DFT (r2SCAN) gives PtIr2O6 [R-3m] a heat of formation of -0.62 eV/atom.

DFT (r2SCAN) gives KAgFe2S4 [Pc] a modulus of rigidity of 12 GPa and a Young's modulus of elasticity of 32 GPa.

DFT (r2SCAN) predicts that CuZr2O5 [P212121] has a mean atomic volume of 12.3 Å³ per atom.

DFT (r2SCAN) predicts that LiGdHfO₄ [Pbcm, orthorhombic] has a crystal density of 7.39 g/cm3, a decomposition energy ΔE_d (compound minus competing phases) of 59 meV atom⁻¹ and a cohesive energy E_c of 6.72 eV/atom.

hybrid DFT (HSE06) gives Sr₂YMn₂FeO₉ [P3̄c1, trigonal] a total magnetic moment per atom of 0.00 μB/atom.

DFT (r2SCAN) gives MgSc3GeN5 [P3m1] a heat of formation of -1.48 eV/atom.

r2SCAN+rVV10 gives the (0001) surface of Na₆Cd₂O₂(O₂)₃ [P3m1, trigonal] (remark: may be polar) a γ_surf of 0.64 J/m^2.

DFT (r2SCAN) gives NiPt [Pmma] a modulus of rigidity of 56 GPa and a Young's modulus of elasticity of 155 GPa.

r2SCAN+rVV10 gives SnS₃ [R3̄m, rhombohedral] a mean atomic volume of 24.1 Å³ per atom.

DFT (r2SCAN) gives FePd₆ [C2/m, monoclinic] a crystal density of 11.26 g/cm3, a decomposition energy ΔE_d (compound minus competing phases) of 10 meV atom⁻¹, a cohesive energy E_c of 4.29 eV/atom and a density of states at the Fermi energy of 0.74 per eV per atom.

r2SCAN+rVV10 predicts that the (011̄3) surface of CdZnSnSb₂Te [P3m1, trigonal] has a γ_surf of 0.51 J/m^2.

DFT (r2SCAN) predicts that WRuIr₂Pt [C2/m, monoclinic] has a decomposition energy ΔE_d (compound minus competing phases) of 19 meV atom⁻¹ and a density of states at the Fermi energy of 0.61 per eV per atom.

DFT (r2SCAN) gives the (21̄0) surface of Ca₂TiReO₆ [P1̄, triclinic] a γ_surf of 1.04 J/m^2.

DFT (r2SCAN) gives Re₆RhB [P6̄m2, hexagonal] a total magnetic moment per atom of 0.00 μB/atom.

DFT (r2SCAN) predicts that Sr₂AlRuO₆ [Fm3̄m, cubic] has a crystal density of 5.82 g/cm3, a decomposition energy ΔE_d (compound minus competing phases) of -38 meV atom⁻¹ and a cohesive energy E_c of 5.67 eV/atom.

DFT (r2SCAN) predicts that NaCaNi2Ti8N12 [Pmma] (remark: the magnetic order is undecided) has a maximum local magnetic moment of 0.72 Bohr magnetons, a saturation magnetisation μ_0M_s of 0.00 T, an absolute DOS spin polarization at E_F of 0.00 % and an E(lowest non-FM order) − E(FM) of -1 meV per magnetic atom.